Sr$_{2}$ZrTiO$_{6}$ (No. 87) (-0.75% (001) biaxial strain) was studied in GGA-PBE, where its strain energy equals 1.521 meV atom⁻¹ and its half-trace of the in-plane stress tensor (compression negative) equals -2.196 GPa.
Within PET-OMat-S (machine-learned potential), Co$_{2}$PtNi$_{2}$ (No. 166) (+0.8% (0001) biaxial strain) is found to have a volume of 12.2 Å3/atom.
Y2TaNbO8 (Pnc2) was studied in r²SCAN, where its calculated electronic band gap equals 3.40 eV.
Within GGA-PBE, RuIrSi$_{4}$ (No. 166) (+1% (0001) biaxial strain) is found to have a strain perpendicular to the (0001) plane of -1.701 %.
Within GGA-PBEsol, Li2AgAl (F-43m) is found to have a compression modulus of 56 GPa.
Within GGA-PBEsol, GaAlO$_{3}$ (No. 155) (-3.6% biaxial (11$\bar{2}$0) strain at constant perpendicular cell length) (remark: doubtful) is found to have a harmonic mean of the directional hole effective masses of 1.520 m₀.
Mg$_{2}$ZrTiO$_{6}$ (No. 107) was studied in SevenNet-l3i5 (machine-learned potential) (remark: without LO-TO splitting), where its highest optical phonon frequency at Γ equals 814 1/cm.
Within HSE06@PBE, SiS2-type beryllium bromide is found to have a calculated electronic band gap of 6.52 eV.